DFT results

With PET-OMat-S (machine-learned potential), we obtain for monoclinic Cr₂Nb₄PdRu (Pm, #6) a mean atomic volume of 16 Å3/atom.

Calculations on tetragonal ordered LaZr₀.₇₅Ti₀.₂₅Si (I-42m, #121) with PET-OMAD-S (machine-learned potential) yield a mean atomic volume of 23 Å3/atom.

With PET-MAD-S 1.6 (machine-learned potential), we obtain for rhombohedral CuPt₃ (R-3m, #166) a mean atomic volume of 14 Å3/atom.

Calculations on monoclinic ordered Cd₀.₂Zn₀.₈Se₀.₇S₀.₁Te₀.₂ (C2, #5) with SevenNet-l3i5 (machine-learned potential) yield a mean atomic volume of 26 Å3/atom.

Calculations on trigonal Ba₃FeO₉Sn₂ (P-3m1, #164) with HSE06 yield a mean atomic volume of 13 Å3/atom.

With r²SCAN, we obtain for Tl3AsO4 (P63) a mean atomic volume of 21 Å3/atom.

Calculations on monoclinic ordered Cs₀.₅Na₀.₅Mg₀.₂₅Cd₀.₇₅Sb (Cm, #8) with GGA-PBEsol yield a mean atomic volume of 32 Å3/atom.

Calculations on rhombohedral AgMnSe₂ (R3m, #160) with r²SCAN (remark: not the ground state) yield a mean atomic volume of 22 Å3/atom.